At the r2SCAN level, an In atom (with a share of the trapped electrons; neighbours O at 2.15, 2.15, 2.22 and 2.30 Å; nearest metal In at 2.98 Å; 1.91 Å from the defect) at an O vacancy (charge 0; the missing O was bonded to 4 In; nearest metals In at 1.7 Å, In at 1.9 Å, In at 2.4 Å, In at 2.7 Å and In at 3.5 Å) in amorphous In-Ga-Zn oxide (In:Ga:Zn = 4:1:1) (remark: a learned potential made the glass) shows a defect-induced increase in the s-electron population of the atom's sphere of 0.10.
According to r2SCAN, an In atom (with a share of the trapped electrons; neighbours O at 2.21, 2.23, 2.28 and 2.49 Å; nearest metal Zn at 2.86 Å; 4.08 Å from the defect) at interstitial H (charge -1; as a hydroxyl; nearest metals Ga at 2.3 Å, Ga at 2.4 Å, Zn at 2.6 Å, Zn at 2.6 Å and Zn at 2.6 Å) in amorphous indium gallium zinc oxide with an atomic ratio of In:Ga:Zn = 2:1:1 (remark: a learned potential made the glass; it may ionize in a larger cell; metals trap two of the electrons, and in HSE06 such forms are almost never as stable as charge +1) has a defect-induced increase in the s-electron population of the atom's sphere of 0.21.
According to r2SCAN, an In atom (with a share of the trapped electrons; neighbours O at 2.17, 2.17, 2.18 and 2.35 Å; nearest metal Zn at 2.91 Å; 5.68 Å from the defect) at interstitial H (charge -1; as a hydroxyl; nearest metals Ga at 2.3 Å, Zn at 2.4 Å, Zn at 2.7 Å, Zn at 2.8 Å and In at 3.0 Å) in amorphous indium gallium zinc oxide with an atomic ratio of In:Ga:Zn = 1:3:6 (remark: a learned potential made the glass; metals trap two of the electrons, and in HSE06 such forms are almost never as stable as charge +1) has a defect-induced increase in the s-electron population of the atom's sphere of 0.09.
According to r2SCAN, an In atom (with a share of the trapped electrons; neighbours O at 2.22, 2.22, 2.35 and 2.43 Å; nearest metal Zn at 2.69 Å; 1.93 Å from the defect) at an O vacancy holding one H (charge -1; as H on metal; the missing O was bonded to 1 In and 3 Zn; nearest metals In at 1.9 Å, Zn at 1.9 Å, Zn at 2.3 Å, Zn at 2.4 Å and Zn at 3.6 Å) in amorphous In-Zn oxide (In:Zn = 1:2) (remark: a learned potential made the glass; it may ionize in a larger cell; metals trap two of the electrons, and in HSE06 such forms are almost never as stable as charge +1) has a defect-induced increase in the s-electron population of the atom's sphere of 0.25.
At the r2SCAN level, an In atom (with a share of the trapped electrons; neighbours O at 2.17, 2.21, 2.30, 2.34 and 2.39 Å; nearest metal Zn at 3.11 Å; 2.78 Å from the defect) at interstitial H (charge -1; as a hydroxyl; nearest metals Zn at 2.4 Å, In at 2.6 Å, In at 2.7 Å, In at 2.7 Å and In at 2.8 Å) in amorphous indium gallium zinc oxide with an atomic ratio of In:Ga:Zn = 5:1:3 (remark: a learned potential made the glass; it may ionize in a larger cell; metals trap two of the electrons, and in HSE06 such forms are almost never as stable as charge +1) shows a defect-induced increase in the s-electron population of the atom's sphere of 0.07.
According to r2SCAN, a Zn atom (with a share of the trapped electrons; neighbours O at 1.98, 2.12 and 2.14 Å; nearest metal Zn at 2.57 Å; 1.67 Å from the defect) at an O vacancy (charge 0; the missing O was bonded to 1 In and 2 Zn; nearest metals Zn at 1.7 Å, Zn at 1.7 Å, In at 2.5 Å, Ga at 3.6 Å and Zn at 3.6 Å) in amorphous phase of InGaZnO₄ (270 K/ps quench) (remark: a learned potential made the glass) has a defect-induced increase in the s-electron population of the atom's sphere of 0.06.
According to r2SCAN, an In atom (with a share of the trapped electrons; neighbours O at 2.25, 2.30, 2.35, 2.56 and 2.64 Å; nearest metal Zn at 2.84 Å; 3.27 Å from the defect) at interstitial H (charge -1; as a hydroxyl; nearest metals Ga at 2.3 Å, Zn at 2.6 Å, Ga at 2.7 Å, Zn at 2.9 Å and Zn at 3.3 Å) in amorphous In-Ga-Zn oxide (In:Ga:Zn = 1:3:2) (remark: a learned potential made the glass; metals trap two of the electrons, and in HSE06 such forms are almost never as stable as charge +1) has a defect-induced increase in the s-electron population of the atom's sphere of 0.29.
At the r2SCAN level, an In atom (with a share of the trapped electrons; neighbours O at 2.11, 2.11 and 2.23 Å; nearest metal In at 2.80 Å; 2.76 Å from the defect) at interstitial H (charge -1; as a hydroxyl; nearest metals In at 2.6 Å, In at 2.7 Å, In at 2.8 Å, In at 2.8 Å and Zn at 3.1 Å) in amorphous indium gallium zinc oxide with an atomic ratio of In:Ga:Zn = 4:2:3 (remark: a learned potential made the glass; it may ionize in a larger cell; metals trap two of the electrons, and in HSE06 such forms are almost never as stable as charge +1; includes a lasting rearrangement of the glass) shows a defect-induced increase in the s-electron population of the atom's sphere of 0.20.
According to r2SCAN, an In atom (with a share of the trapped electrons; neighbours O at 2.12, 2.14, 2.19, 2.36 and 2.64 Å; nearest metal In at 2.84 Å; 1.74 Å from the defect) at an O vacancy (charge 0; the missing O was bonded to 2 In and 1 Ga; nearest metals In at 1.7 Å, In at 1.7 Å, Ga at 2.6 Å, Ga at 3.1 Å and Ga at 3.3 Å) in In-Ga-O in the amorphous phase (In:Ga at. ratio 2:1) (remark: a learned potential made the glass; it may ionize in a larger cell) has a defect-induced increase in the s-electron population of the atom's sphere of 0.09.
According to r2SCAN, an In atom (with a share of the trapped electrons; neighbours O at 2.16, 2.20, 2.30 and 2.37 Å; nearest metal In at 2.81 Å; 4.07 Å from the defect) at interstitial H (charge -1; as a hydroxyl; nearest metals In at 2.6 Å, In at 2.7 Å, In at 3.0 Å, In at 3.0 Å and In at 3.1 Å) in amorphous indium gallium zinc oxide with an atomic ratio of In:Ga:Zn = 3:1:2 (remark: a learned potential made the glass; the structure isn't a minimum in HSE06; it may ionize in a larger cell; metals trap two of the electrons, and in HSE06 such forms are almost never as stable as charge +1; includes a lasting rearrangement of the glass) has a defect-induced increase in the s-electron population of the atom's sphere of 0.10.
According to r2SCAN, a Ga atom (with a share of the trapped electrons; neighbours O at 1.89, 1.93 and 1.96 Å; nearest metal In at 2.77 Å; 1.69 Å from the defect) at an O vacancy holding one H (charge -1; as H on metal; the missing O was bonded to 3 In and 1 Ga; nearest metals Ga at 1.7 Å, In at 1.8 Å, In at 2.5 Å, Ga at 3.6 Å and Ga at 3.7 Å) in In-Ga-O in the amorphous phase (In:Ga at. ratio 1:1) (remark: a learned potential made the glass; metals trap two of the electrons, and in HSE06 such forms are almost never as stable as charge +1) has a defect-induced increase in the s-electron population of the atom's sphere of 0.13.
According to r2SCAN, a Ga atom (with a share of the trapped electrons; neighbours O at 1.86, 1.89 and 1.94 Å; nearest metal Ga at 2.41 Å; 3.6 Å from the defect) at an O vacancy holding one H (charge -1; as H on metal; the missing O was bonded to 4 Ga; nearest metals Ga at 1.9 Å, Ga at 2.1 Å, Ga at 2.2 Å, Ga at 2.3 Å and Ga at 3.2 Å) in amorphous Ga₂O₃ (remark: a learned potential made the glass; metals trap two of the electrons, and in HSE06 such forms are almost never as stable as charge +1) has a defect-induced increase in the s-electron population of the atom's sphere of 0.10.